Compound & Space group & System & Functional & Remark & Result \\
\hline
Sc3Pt3CuGe2 & P-62m & - & PET-MAD-S 1.6 (machine-learned potential) & - & mean atomic volume 16.7 Å³ per atom \\
Ca3MgCuSe5 & Imm2 & - & PET-MAD-S 1.6 (machine-learned potential) & doubtful: the cell and its end members may not have kept one structure & ΔH_mix relative to Mg4CuSe5 (Immm) and Ca4CuSe5 (Immm) 28.26 meV atom⁻¹ \\
Ti6PdSn & Pm-3, cubic & neutral tin on the titanium site, 32-site supercell, all Δμ = 0 relative to the elemental phases & r²SCAN+rVV10 & - & ΔEf 0.08 eV \\
CrPt4Cu3 & C2/m & Pd substituting for Cu (next to 4 Cr and 8 Pt), 1 in 12 & DFT (PBEsol) & - & electronic DOS in a window of about ±0.4 eV centered on the Fermi energy 0.774 states/eV per atom; net spin magnetic moment per cell 10.38 μB; largest local spin magnetic moment μ_spin 2.414 μB \\
BaNi4O8 & R-3m, rhombohedral & - & GAM & - & electronic DOS in a window of about ±0.4 eV centered on the Fermi energy 0.587 states/eV per atom; spin polarization near the Fermi level 16.97 %; largest local spin magnetic moment μ_spin 1.381 μB \\
LiCNS & Pnma, orthorhombic & (010) surface, thickness t = 7.3 Å & DFT (PBEsol) & - & E_surf 0.12 J m⁻² \\
NiGaAlO4 & Imma & - & DFT (r2SCAN) & not the ground state & largest local spin magnetic moment μ_spin 1.659 μB \\
gadolinium pyrogermanate & C2/m, monoclinic & - & SevenNet-0 (machine-learned potential) & - & incompressibility 118 GPa \\